First-principles data

Crystal & Symmetry & Functional & Remark & Highest-frequency Γ mode without LO–TO splitting [cm^-1] \\
\hline
Tl2RuCl2Br4 & C2/m & PET-OMat-S (machine-learned potential) & without LO-TO splitting & 307 \\
LaFe$_{2}$AlO$_{6}$ & No. 44 & CHGNet 0.3.0 (machine-learned potential) & without LO-TO splitting & 639 \\
TaW2MoP4 & P-6m2 & DFT-PBEsol & without LO-TO splitting & 448 \\
Pt$_{7}$SnSb$_{2}$ & No. 139 & DFT-PBEsol & without LO-TO splitting & 214 \\
Hf$_{3}$Cr$_{2}$N$_{5}$ & No. 139 & DFT-PBEsol & without LO-TO splitting & 712 \\
Sc$_{3}$Mo$_{4}$ & No. 139 & DFT-PBEsol & without LO-TO splitting & 276 \\
Ta$_{5}$WRu$_{4}$ & No. 123 & DFT-PBEsol & without LO-TO splitting & 200 \\
IrCo$_{4}$ & No. 139 & DFT-PBEsol & without LO-TO splitting & 264 \\
Ag$_{6}$Cu & No. 166 & PET-MAD-S 1.6 (machine-learned potential) & without LO-TO splitting & 194 \\
Cs$_{2}$TlMnCl$_{6}$ & No. 225 & DFT-PBEsol & without LO-TO splitting & 251 \\
NaGeSb & P63mc & PET-OMat-S (machine-learned potential) & without LO-TO splitting & 218 \\
Sn$_{2}$GeSe$_{3}$ & No. 156 & PET-OMAD-S (machine-learned potential) & without LO-TO splitting & 165 \\
SrMgAgSn$_{2}$ & No. 119 & PET-OMAD-S (machine-learned potential) & without LO-TO splitting & 235 \\
BaRhCu2 & R3m & PET-OMat-S (machine-learned potential) & without LO-TO splitting & 224 \\
CaYRh$_{4}$Sn$_{2}$ & No. 187 & PET-OMat-S (machine-learned potential) & without LO-TO splitting & 196 \\
Fe$_{2}$PtPd & No. 123 & DFT-PBEsol & without LO-TO splitting & 266 \\
CdIn$_{2}$GeAs$_{4}$ & No. 121 & DFT-PBEsol & without LO-TO splitting & 254 \\
BaCuSnSb & Cmcm & DFT-PBEsol & without LO-TO splitting & 178 \\
MgYPdAg & No. 216 & DFT-PBEsol & without LO-TO splitting & 222 \\
CdPbO$_{3}$ & No. 148 & DFT-PBEsol & without LO-TO splitting & 526 \\
ZrNb$_{3}$C$_{3}$ & No. 160 & DFT-PBEsol & without LO-TO splitting & 666 \\
LaYFe$_{2}$CGe$_{2}$ & No. 8 & PET-OMat-S (machine-learned potential) & without LO-TO splitting & 842 \\
PtBi$_{2}$Se & No. 166 & SevenNet-0 (machine-learned potential) & doubtful: it relaxed to a cell whose proportions differ from the given one's by over 8%; without LO-TO splitting & 103 \\
Mg$_{5}$TiIr$_{6}$ & No. 71 & PET-OMAD-S (machine-learned potential) & without LO-TO splitting & 354 \\